Calculated properties

## CdHgS2 in R3m, neutral F interstitial, 28-atom cell
DFT-r2SCAN results
theoretical largest energy gap near the Fermi level: 0.660 eV
theoretical occupied-unoccupied gap: 0.000 eV

## SrI2 in Pnma, tellurium dopant on an iodine site (TeI) (3-fold site), 1/16 substitution
DFT (LDA) results
theoretical largest energy gap near the Fermi level: 3.031 eV
theoretical occupied-unoccupied gap: 0.231 eV

## Al2PAs in R3m, indium dopant on an aluminum site (InAl) (next to 1 As and 3 P), 1/14 substitution
HSE06@PBE results
theoretical largest energy gap near the Fermi level: 2.120 eV
theoretical occupied-unoccupied gap: 2.120 eV

## BaCa2PAs in P4mm, tellurium dopant on a phosphorus site (TeP), 1/6 substitution
WC results
theoretical largest energy gap near the Fermi level: 1.627 eV
theoretical occupied-unoccupied gap: 0.000 eV